Computed values

## (110)-oriented NbTiCN surface (I41md), film 7.7 angstroms in thickness
r²SCAN+SOC results
work function φ: 3.41 eV

## Si4C (I41/amd)
r²SCAN+D3(BJ)-ATM results
near-Fermi-level density of states (DOS, window half-width ≈ 0.2 eV): 0.084 states/eV per atom

## Zr4Sr3BaO12 (Pm), neutral missing O atom (site 3 of 8), 40 atoms per supercell, pure elements as reference
r²SCAN+rVV10 results
E_f: 7.14 eV

## Mg2RuIn (P63/mmc)
MACE-MPA-0 (machine-learned potential) results
volume per atom: 19.9 Å³/atom